* TaNbFe₂Ni₄ (Pmma, #51), 2/2 SL: DFT-PBEsol average distance between Nb and its 12 nearest neighbours 2.558 Å